Computed values

## CF-type monocalcium aluminate
r²SCAN results
energy of formation: -3.29 eV per atom
measured: CaAl2O4 (P21/c): formation enthalpy -2327 kJ/mol (298 K)

## Co3SnSi (P4/nmm)
r²SCAN results
energy of formation: -0.12 eV per atom

## Re2C (P63mc)
r²SCAN results
energy of formation: -0.01 eV per atom

## InCrBr7 (P-1)
r2SCAN+U+rVV10 results
energy of formation: -0.88 eV per atom

## GdNbSiN4 (Ama2)
r2SCAN+rVV10 results
energy of formation: -1.29 eV per atom

## BaZnSb2O5 (I-4c2)
r²SCAN results
energy of formation: -1.83 eV per atom

## Sr4ZnO5 (C2/m)
r²SCAN results
energy of formation: -2.69 eV per atom

## Bi2NiSiS6 (I4/mcm)
r2SCAN+rVV10 results
energy of formation: -0.29 eV per atom

## Ni2SbTe6 (C2/m), ISPIN = 1
r2SCAN+rVV10 results
energy of formation: -0.15 eV per atom

## Fe3PtAl3Si (R3)
r²SCAN results
energy of formation: -0.39 eV per atom

## CoAsO4 (I41md)
r2SCANh results
energy of formation: -1.33 eV per atom

## Ba2LuO3(O2) (Pmn21)
r²SCAN results
energy of formation: -2.67 eV per atom

## Fe3GaO6 (Pna21)
HSE06 results
energy of formation: -1.80 eV per atom

## Y2PtO5 (Pnma)
r²SCAN results
energy of formation: -2.53 eV per atom

## AgZnAlO3 (P1)
r²SCAN results
energy of formation: -1.96 eV per atom

## Co6B (P4/nbm)
r²SCAN results
energy of formation: -0.05 eV per atom